rhombohedral MgCN$_{2}$ (space group R$\bar{3}$m) was studied in optB86b-vdW, where its theoretical band gap equals 3.7 eV.